Sc6AsSe3S2 (space group C2/m, no. 12)
functional: r2SCAN
interband part of Im ε(ω) at a photon energy of 3 eV: 4.3
interband part of Im ε(ω) at a photon energy of 5 eV: 8.1

Ba2Ir2In (space group C2/c, no. 15)
functional: r2SCAN
interband part of Im ε(ω) at a photon energy of 3 eV: 14
interband part of Im ε(ω) at a photon energy of 5 eV: 5.3

La2ScZn3Ga4 (space group P-4m2, no. 115)
functional: r2SCAN
interband part of Im ε(ω) at a photon energy of 3 eV: 14
interband part of Im ε(ω) at a photon energy of 5 eV: 7.9

ZrTiBi (space group Cmcm)
functional: r2SCAN
interband part of Im ε(ω) at a photon energy of 0.5 eV: 58
interband part of Im ε(ω) at a photon energy of 0.75 eV: 44
interband part of Im ε(ω) at a photon energy of 1 eV: 29
interband part of Im ε(ω) at a photon energy of 1.25 eV: 27
interband part of Im ε(ω) at a photon energy of 1.5 eV: 27
interband part of Im ε(ω) at a photon energy of 2 eV: 19

Rh8PdPt2 (space group C2/m, no. 12)
functional: r2SCAN
interband part of Im ε(ω) at a photon energy of 3 eV: 15
interband part of Im ε(ω) at a photon energy of 5 eV: 4.1

La2RhCu (space group Amm2, no. 38)
functional: r2SCAN
interband part of Im ε(ω) at a photon energy of 3 eV: 14
interband part of Im ε(ω) at a photon energy of 5 eV: 7.3

Zr4NSe5 (space group C2/m, no. 12)
functional: r2SCAN
interband part of Im ε(ω) at a photon energy of 0.5 eV: 6.9
interband part of Im ε(ω) at a photon energy of 0.75 eV: 3.6
interband part of Im ε(ω) at a photon energy of 1 eV: 5.5
interband part of Im ε(ω) at a photon energy of 1.25 eV: 7.9
interband part of Im ε(ω) at a photon energy of 1.5 eV: 8.9
interband part of Im ε(ω) at a photon energy of 2 eV: 16

Tm2NiSn6 (space group Cmmm, no. 65)
functional: r2SCAN
interband part of Im ε(ω) at a photon energy of 0.5 eV: 56
interband part of Im ε(ω) at a photon energy of 0.75 eV: 52
interband part of Im ε(ω) at a photon energy of 1 eV: 33
interband part of Im ε(ω) at a photon energy of 1.25 eV: 31
interband part of Im ε(ω) at a photon energy of 1.5 eV: 33
interband part of Im ε(ω) at a photon energy of 2 eV: 24

ZrNi4Zn3 (space group Pmma)
functional: r2SCAN
interband part of Im ε(ω) at a photon energy of 0.5 eV: 82
interband part of Im ε(ω) at a photon energy of 0.75 eV: 64
interband part of Im ε(ω) at a photon energy of 1 eV: 46
interband part of Im ε(ω) at a photon energy of 1.25 eV: 31
interband part of Im ε(ω) at a photon energy of 1.5 eV: 26
interband part of Im ε(ω) at a photon energy of 2 eV: 20

La2Pd4Sn3Ge (space group P-4m2, no. 115)
functional: r2SCAN
interband part of Im ε(ω) at a photon energy of 0.5 eV: 76
interband part of Im ε(ω) at a photon energy of 0.75 eV: 37
interband part of Im ε(ω) at a photon energy of 1 eV: 25
interband part of Im ε(ω) at a photon energy of 1.25 eV: 20
interband part of Im ε(ω) at a photon energy of 1.5 eV: 16
interband part of Im ε(ω) at a photon energy of 2 eV: 13

Zr2Co (space group Pnma, no. 62)
functional: r2SCAN
interband part of Im ε(ω) at a photon energy of 3 eV: 22
interband part of Im ε(ω) at a photon energy of 5 eV: 9.9

ScCo4Al (space group F-43m, no. 216)
functional: r2SCAN
interband part of Im ε(ω) at a photon energy of 0.5 eV: 127
interband part of Im ε(ω) at a photon energy of 0.75 eV: 76
interband part of Im ε(ω) at a photon energy of 1 eV: 36
interband part of Im ε(ω) at a photon energy of 1.25 eV: 33
interband part of Im ε(ω) at a photon energy of 1.5 eV: 25
interband part of Im ε(ω) at a photon energy of 2 eV: 22

ScSe5 (space group Cmcm, no. 63)
functional: r2SCAN+rVV10
interband part of Im ε(ω) at a photon energy of 0.5 eV: 11
interband part of Im ε(ω) at a photon energy of 0.75 eV: 16
interband part of Im ε(ω) at a photon energy of 1 eV: 7.9
interband part of Im ε(ω) at a photon energy of 1.25 eV: 5.9
interband part of Im ε(ω) at a photon energy of 1.5 eV: 10
interband part of Im ε(ω) at a photon energy of 2 eV: 13

Mg5Au4Ga (space group P4/mmm, no. 123)
functional: r2SCAN
interband part of Im ε(ω) at a photon energy of 0.5 eV: 72
interband part of Im ε(ω) at a photon energy of 0.75 eV: 35
interband part of Im ε(ω) at a photon energy of 1 eV: 50
interband part of Im ε(ω) at a photon energy of 1.25 eV: 29
interband part of Im ε(ω) at a photon energy of 1.5 eV: 27
interband part of Im ε(ω) at a photon energy of 2 eV: 10

Ti2Ta2Ir (space group I4/mmm)
functional: r2SCAN
interband part of Im ε(ω) at a photon energy of 0.5 eV: 63
interband part of Im ε(ω) at a photon energy of 0.75 eV: 54
interband part of Im ε(ω) at a photon energy of 1 eV: 54
interband part of Im ε(ω) at a photon energy of 1.25 eV: 43
interband part of Im ε(ω) at a photon energy of 1.5 eV: 37
interband part of Im ε(ω) at a photon energy of 2 eV: 20

AgRh5S8 (space group F-43m, no. 216)
functional: r2SCAN
interband part of Im ε(ω) at a photon energy of 0.5 eV: 20
interband part of Im ε(ω) at a photon energy of 0.75 eV: 34
interband part of Im ε(ω) at a photon energy of 1 eV: 17
interband part of Im ε(ω) at a photon energy of 1.25 eV: 9.4
interband part of Im ε(ω) at a photon energy of 1.5 eV: 9.0
interband part of Im ε(ω) at a photon energy of 2 eV: 14

TiCoIr2 (space group P4/mmm)
functional: r2SCAN
interband part of Im ε(ω) at a photon energy of 3 eV: 33
interband part of Im ε(ω) at a photon energy of 5 eV: 8.8

CaLa3Y3Se8 (space group R-3m, no. 166)
functional: r2SCAN+rVV10
interband part of Im ε(ω) at a photon energy of 3 eV: 0.63
interband part of Im ε(ω) at a photon energy of 5 eV: 7.1

HfZr2 (space group Cmcm, no. 63)
functional: r2SCAN
interband part of Im ε(ω) at a photon energy of 3 eV: 17
interband part of Im ε(ω) at a photon energy of 5 eV: 7.7

La3Mg4Ni4 (space group Immm, no. 71)
functional: r2SCAN
interband part of Im ε(ω) at a photon energy of 3 eV: 10
interband part of Im ε(ω) at a photon energy of 5 eV: 3.7

YPt5Si2 (space group Immm, no. 71)
functional: r2SCAN
interband part of Im ε(ω) at a photon energy of 3 eV: 12
interband part of Im ε(ω) at a photon energy of 5 eV: 7.5

LaNbRuGe2 (space group I-4m2, no. 119)
functional: r2SCAN
interband part of Im ε(ω) at a photon energy of 0.5 eV: 36
interband part of Im ε(ω) at a photon energy of 0.75 eV: 34
interband part of Im ε(ω) at a photon energy of 1 eV: 29
interband part of Im ε(ω) at a photon energy of 1.25 eV: 22
interband part of Im ε(ω) at a photon energy of 1.5 eV: 21
interband part of Im ε(ω) at a photon energy of 2 eV: 19

Pd9Au2Sn (space group P4/mmm, no. 123)
functional: r2SCAN
interband part of Im ε(ω) at a photon energy of 3 eV: 10
interband part of Im ε(ω) at a photon energy of 5 eV: 5.4

La2Ag5Zn12 (space group R-3m, no. 166)
functional: r2SCAN
interband part of Im ε(ω) at a photon energy of 3 eV: 7.6
interband part of Im ε(ω) at a photon energy of 5 eV: 5.2

Hf2Cu2Ga3 (space group C2/m, no. 12)
functional: r2SCAN
interband part of Im ε(ω) at a photon energy of 3 eV: 16
interband part of Im ε(ω) at a photon energy of 5 eV: 11

NbNi2Zn (space group P4/mmm, no. 123)
functional: r2SCAN
interband part of Im ε(ω) at a photon energy of 0.5 eV: 58
interband part of Im ε(ω) at a photon energy of 0.75 eV: 49
interband part of Im ε(ω) at a photon energy of 1 eV: 45
interband part of Im ε(ω) at a photon energy of 1.25 eV: 38
interband part of Im ε(ω) at a photon energy of 1.5 eV: 29
interband part of Im ε(ω) at a photon energy of 2 eV: 21

A15 V3Ni
functional: r2SCAN
interband part of Im ε(ω) at a photon energy of 3 eV: 18
interband part of Im ε(ω) at a photon energy of 5 eV: 9.0

ZrMnRu2 (space group P4/mmm)
functional: r2SCAN
interband part of Im ε(ω) at a photon energy of 0.5 eV: 45
interband part of Im ε(ω) at a photon energy of 0.75 eV: 39
interband part of Im ε(ω) at a photon energy of 1 eV: 30
interband part of Im ε(ω) at a photon energy of 1.25 eV: 31
interband part of Im ε(ω) at a photon energy of 1.5 eV: 27
interband part of Im ε(ω) at a photon energy of 2 eV: 21

ScPdSn2 (space group I4/mmm, no. 139)
functional: r2SCAN
interband part of Im ε(ω) at a photon energy of 0.5 eV: 55
interband part of Im ε(ω) at a photon energy of 0.75 eV: 57
interband part of Im ε(ω) at a photon energy of 1 eV: 60
interband part of Im ε(ω) at a photon energy of 1.25 eV: 41
interband part of Im ε(ω) at a photon energy of 1.5 eV: 36
interband part of Im ε(ω) at a photon energy of 2 eV: 23

Sc6Sb5Se (space group C2/m)
functional: r2SCAN
interband part of Im ε(ω) at a photon energy of 0.5 eV: 3.7
interband part of Im ε(ω) at a photon energy of 0.75 eV: 7.6
interband part of Im ε(ω) at a photon energy of 1 eV: 11
interband part of Im ε(ω) at a photon energy of 1.25 eV: 11
interband part of Im ε(ω) at a photon energy of 1.5 eV: 12
interband part of Im ε(ω) at a photon energy of 2 eV: 14

Ca5Hg3 (space group I4/mcm, no. 140)
functional: r2SCAN
interband part of Im ε(ω) at a photon energy of 3 eV: 1.6
interband part of Im ε(ω) at a photon energy of 5 eV: 5.1

Pd8SnTe2 (space group C2/m, no. 12)
functional: r2SCAN
interband part of Im ε(ω) at a photon energy of 0.5 eV: 62
interband part of Im ε(ω) at a photon energy of 0.75 eV: 47
interband part of Im ε(ω) at a photon energy of 1 eV: 45
interband part of Im ε(ω) at a photon energy of 1.25 eV: 43
interband part of Im ε(ω) at a photon energy of 1.5 eV: 31
interband part of Im ε(ω) at a photon energy of 2 eV: 18